Simulation summary

Rb2CuAuCl6 (I4/mmm), (100) surface, 14.0 Å film; HSE06; surface energy: 0.1 J/m2
ZrRhPdAl (I-4m2), (100) slab, 6.2 Å slab; PET-OMat-S (machine-learned potential); surface energy: 1.6 J/m2
PtAg2 (P2/m), (100) surface, 13.8 Å film; HSE06 (remark: doubtful: it includes the strain energy of another functional's geometry); surface energy: 1.0 J/m2
Ir5Pt (P4/mmm), (110) surface, 7.7 Å film; PBEsol; surface energy: 3.2 J/m2